DFT results

Q: What does r2SCAN give for indium diffusion along the coincidence-site-lattice interface between copper (111) and nitrogen-terminated TiN(111) (periodic interface cell with 4:3 surface cells, 30° between the lattices, TiN strain -2.4% × -2.4%) (remark: this method missed its lab check; an idealized interface)?
A: The diffusion barrier of the In_CuV_Cu pair along [-101] is 0.87 eV and the diffusion barrier of the In_CuV_Cu pair along [1-21] is 0.87 eV.